Simulation summary

When Cu4Ge (I4/m) (wavelength: 633, thickness: 10) is calculated with DFT (r2SCAN), the colour coordinate b* is 3, the chroma in the L*a*b* color space is 4, the flat-surface solar absorptance is 26 %, the T_vis (daylight, 10 nm thick film) is 30 %, the hyperbolic bandwidth is 0.00 eV and the variation of reflectance R with polarisation at 633 nm is 3 points.